r2SCAN+rVV10 gives rhombohedral Bi8SeSn [R-3m, no. 166] a ratio of the second-largest to the largest principal plasma energy of 1, a planar-surface αs of 5 %, a luminous transmittance in daylight (10 nm film) of 23 %, a plasmonic quality factor −ε1/ε2 at 633 nm of 6.70, a reflectance at 633 nm of 95 % and a ΔR between polarizations at 633 nm of 1 points. r²SCAN predicts that hexagonal NbSe2 [P63/mmc, no. 194] has a ratio of the second-largest to the largest principal plasma energy of 1, a planar-surface αs of 65 %, a luminous transmittance in daylight (10 nm film) of 49 %, a plasmonic quality factor −ε1/ε2 at 633 nm of 0.00, a reflectance at 633 nm of 29 % and a ΔR between polarizations at 633 nm of 3 points. r2SCAN+rVV10 predicts that rhombohedral Ba3Ge2La2Se4 [R3m, no. 160] has a ratio of the second-largest to the largest principal plasma energy of 1, a planar-surface αs of 65 %, a luminous transmittance in daylight (200 nm film) of 1 %, a plasmonic quality factor −ε1/ε2 at 555 nm of 0.00, a reflectance at 555 nm of 20 % and a ΔR between polarizations at 555 nm of 2 points. r²SCAN predicts that orthorhombic Ga4In3 [Pbcm, no. 57] has a ratio of the second-largest to the largest principal plasma energy of 0.99, a planar-surface αs of 11 %, a luminous transmittance in daylight (10 nm film) of 11 %, a plasmonic quality factor −ε1/ε2 at 633 nm of 2.18, a reflectance at 633 nm of 89 % and a ΔR between polarizations at 633 nm of 1 points. r²SCAN predicts that tetragonal Ba2MoO4 [I4/mmm, no. 139] has a ratio of the second-largest to the largest principal plasma energy of 0.17, a planar-surface αs of 71 %, a luminous transmittance in daylight (10 nm film) of 86 %, a plasmonic quality factor −ε1/ε2 at 633 nm of 0.00, a reflectance at 633 nm of 24 % and a mean interband contribution to Im ε between 800 and 2500 nm of 1.5. r2SCAN+rVV10 gives rhombohedral Ba3Ge2La2Te4 [R3m, no. 160] a ratio of the second-largest to the largest principal plasma energy of 1, a planar-surface αs of 67 %, a luminous transmittance in daylight (200 nm film) of 1 %, a plasmonic quality factor −ε1/ε2 at 555 nm of 0.00, a reflectance at 555 nm of 23 % and a ΔR between polarizations at 555 nm of 3 points. r2SCAN+rVV10 gives ZnHf4S8 [F-43m] a ratio of the second-largest to the largest principal plasma energy of 1, a planar-surface αs of 69 %, a luminous transmittance in daylight (200 nm film) of 45 %, a plasmonic quality factor −ε1/ε2 at 555 nm of 0.00, a reflectance at 555 nm of 20 % and a ΔR between polarizations at 555 nm of 0 points. r2SCAN+rVV10 gives rhombohedral PtTe6 [R-3, no. 148] a ratio of the second-largest to the largest principal plasma energy of 0.97, a planar-surface αs of 20 %, a luminous transmittance in daylight (10 nm film) of 19 %, a plasmonic quality factor −ε1/ε2 at 532 nm of 1.64, a reflectance at 532 nm of 81 % and a ΔR between polarizations at 532 nm of 1 points. r²SCAN gives orthorhombic O6SrTa3 [Immm, no. 71] (remark: only rough, in a semimetal) a ratio of the second-largest to the largest principal plasma energy of 0.63. r2SCAN+rVV10 predicts that NaCl-type CPa has a ratio of the second-largest to the largest principal plasma energy of 1, a planar-surface αs of 50 %, a luminous transmittance in daylight (10 nm film) of 41 %, a plasmonic quality factor −ε1/ε2 at 633 nm of 0.00, a reflectance at 633 nm of 37 % and a ΔR between polarizations at 633 nm of 0 points. r²SCAN gives trigonal La2Po3Y [P-3m1, no. 164] a ratio of the second-largest to the largest principal plasma energy of 0.93, a planar-surface αs of 55 %, a luminous transmittance in daylight (10 nm film) of 75 %, a plasmonic quality factor −ε1/ε2 at 633 nm of 0.00, a reflectance at 633 nm of 26 % and a ΔR between polarizations at 633 nm of 7 points. r²SCAN gives hexagonal N2TaTi [P63/mmc, no. 194] a ratio of the second-largest to the largest principal plasma energy of 0.76, a planar-surface αs of 44 %, a luminous transmittance in daylight (10 nm film) of 25 %, a plasmonic quality factor −ε1/ε2 at 633 nm of 0.00, a reflectance at 633 nm of 51 % and a ΔR between polarizations at 633 nm of 4 points. r²SCAN predicts that tetragonal Mg5SbSi [P4/mmm, no. 123] has a ratio of the second-largest to the largest principal plasma energy of 0.68, a planar-surface αs of 33 %, a luminous transmittance in daylight (10 nm film) of 36 %, a plasmonic quality factor −ε1/ε2 at 532 nm of 0.31, a reflectance at 532 nm of 53 % and a ΔR between polarizations at 532 nm of 43 points. r2SCAN+rVV10 gives monoclinic CY [C2/m, no. 12] a ratio of the second-largest to the largest principal plasma energy of 0.99, a planar-surface αs of 52 %, a luminous transmittance in daylight (10 nm film) of 44 %, a plasmonic quality factor −ε1/ε2 at 633 nm of 0.03, a reflectance at 633 nm of 42 % and a ΔR between polarizations at 633 nm of 9 points. r²SCAN predicts that Y2Sc4SiS5 [Cmmm] has a ratio of the second-largest to the largest principal plasma energy of 0.98, a planar-surface αs of 49 %, a luminous transmittance in daylight (200 nm film) of 0.00 %, a plasmonic quality factor −ε1/ε2 at 555 nm of 0.00, a reflectance at 555 nm of 25 % and a ΔR between polarizations at 555 nm of 4 points. r²SCAN gives rhombohedral Ge2N7Ti4 [R3m, no. 160] a ratio of the second-largest to the largest principal plasma energy of 1, a planar-surface αs of 64 %, a luminous transmittance in daylight (200 nm film) of 0.00 %, a plasmonic quality factor −ε1/ε2 at 555 nm of 0.00, a reflectance at 555 nm of 36 % and a ΔR between polarizations at 555 nm of 4 points. r²SCAN gives tetragonal BIrNa3 [P4/nmm, no. 129] a ratio of the second-largest to the largest principal plasma energy of 1, a planar-surface αs of 31 %, a luminous transmittance in daylight (10 nm film) of 72 %, a plasmonic quality factor −ε1/ε2 at 633 nm of 1.80, a reflectance at 633 nm of 68 % and a ΔR between polarizations at 633 nm of 33 points. r²SCAN predicts that Li2PtIn [P4/nmm] has a ratio of the second-largest to the largest principal plasma energy of 1, a planar-surface αs of 31 %, a luminous transmittance in daylight (10 nm film) of 33 %, a plasmonic quality factor −ε1/ε2 at 633 nm of 0.72, a reflectance at 633 nm of 70 % and a ΔR between polarizations at 633 nm of 10 points. r2SCAN+rVV10 predicts that tetragonal CaHf3S6 [I41/amd, no. 141] has a ratio of the second-largest to the largest principal plasma energy of 1, a planar-surface αs of 68 %, a luminous transmittance in daylight (10 nm film) of 83 %, a plasmonic quality factor −ε1/ε2 at 633 nm of 0.00, a reflectance at 633 nm of 11 % and a ΔR between polarizations at 633 nm of 4 points. r2SCAN+rVV10 predicts that cubic La4SSe3 [Pm-3m, no. 221] has a ratio of the second-largest to the largest principal plasma energy of 1, a planar-surface αs of 41 %, a luminous transmittance in daylight (10 nm film) of 71 %, a plasmonic quality factor −ε1/ε2 at 633 nm of 0.76, a reflectance at 633 nm of 44 % and a ΔR between polarizations at 633 nm of 0 points. r²SCAN predicts that Ti8Si [I4/mmm] has a ratio of the second-largest to the largest principal plasma energy of 0.94, a planar-surface αs of 39 %, a luminous transmittance in daylight (200 nm film) of 0.00 %, a plasmonic quality factor −ε1/ε2 at 555 nm of 0.00, a reflectance at 555 nm of 51 % and a ΔR between polarizations at 555 nm of 4 points. r²SCAN predicts that orthorhombic Sc2Te [Pnma, no. 62] has a ratio of the second-largest to the largest principal plasma energy of 0.53, a planar-surface αs of 54 %, a luminous transmittance in daylight (10 nm film) of 40 %, a plasmonic quality factor −ε1/ε2 at 800 nm of 0.00, a reflectance at 800 nm of 47 % and a ΔR between polarizations at 800 nm of 4 points. r²SCAN gives tetragonal KLiPSbZn [P4/nmm, no. 129] a ratio of the second-largest to the largest principal plasma energy of 1, a planar-surface αs of 50 %, a plasmonic quality factor −ε1/ε2 at 1064 nm of 1.98, a reflectance at 1064 nm of 65 % and a ΔR between polarizations at 1064 nm of 65 points. r²SCAN predicts that hexagonal Cu6Ge2Zn [P-62m, no. 189] has a ratio of the second-largest to the largest principal plasma energy of 1, a planar-surface αs of 27 %, a luminous transmittance in daylight (10 nm film) of 22 %, a plasmonic quality factor −ε1/ε2 at 633 nm of 0.58, a reflectance at 633 nm of 65 % and a ΔR between polarizations at 633 nm of 24 points.